DFT results

| Formula | Case | Theory | Remark | TS distance between the Cl and H atoms that become bonded [angstrom] | TS bond length of the Ge–H bond that is cleaved [angstrom] | TS bond length of the Ge–Cl bond that is cleaved [angstrom] | Lower bound on the imaginary frequency of the transition state [cm⁻¹] |
|---|---|---|---|---|---|---|---|
| otherwise chlorine-covered silicon (001)-(2×1) surface with SB steps in the rebonded configuration | reaction Cl* + H* → HCl(g) (recombinative desorption) at two neighbouring rebonded atoms at a step's foot (Ge-Cl and Ge-H), slab model with a 4.73 nm² lateral cell | r2SCAN+rVV10 | the saddle may be that of another motion | 1.29 | 3.72 | 2.72 | 226 |